Computed values

formula; space group; system; method; shortest O-Zr distance [Å]; shortest O-N distance [Å]; distance of O from the nearest ideal N site (a vacated one) [Å]; length of O's hop [Å]
cubic ZrN; Fm-3m; interstitial O (O_i) diffusion, at the energy maximum along the 3D migration pathway, 4 Zr and 2 N around O, host N pushed off regular sites; r2SCAN; 1.96; 2.09; 1.14; 2.29